First-principles data

Task: estimate the r2SCAN with the gap of HSE06, with independent particles result for orthorhombic barium strontium telluride (Ba2SrTe3) (Immm).
Answer: film extinction coefficient at 532 nm 0.00 and real part of the film's complex refractive index at 532 nm 2.56